wurtzite aluminum nitride, N_Al, total magnetic moment 0 μB for q = 0 and 1 μB for q = -1, metastable configuration at q = 0 by DD-r²SCAN + one-dimensional multiphonon theory with HSE06 coupling (remark: a lower electronic state was found; other routes probably dominate; depends on where the coupling is taken; such values missed their lab check badly, and real capture can be far faster) → hole capture cross section by direct multiphonon emission at 300 K for the defect in charge state -1 6.9e-18 cm²